Within DFT (PBEsol), FeCoPt2Ni4 (C222) is found to have a mixing enthalpy with respect to I-4m2 CoPtNi2 and I-4m2 FePtNi2 of 1.485 meV per atom, a Poisson's ratio (Voigt–Reuss–Hill average) of 0.312, an aggregate compressional wave velocity VP of 5.351 km s⁻¹, a vt (polycrystal) of 2.799 km s⁻¹ and an elastic-constant Debye temperature TD of 409.4 K.